Simulation summary

compound; space group; system; theory; remark; boron-11 hyperfine tensor eigenvalue closest to zero [MHz]; principal ¹¹B hyperfine coupling constant with the second-largest absolute value [MHz]; largest-magnitude principal value of the ¹¹B hyperfine tensor [MHz]; core-polarization correction to the ¹¹B Fermi-contact hyperfine coupling [MHz]
BN; F-43m; Ni on B's site, charge -1, spin 1, about Cs symmetry, nucleus: B with 4 N at 1.50 to 1.59 Å, 2.54 Å from the atom with the most spin, mean of 2 alike; HSE06; in a test radical the isotropic part was over 25% off the all-electron value; 1.59; 1.95; 5.54; -0.03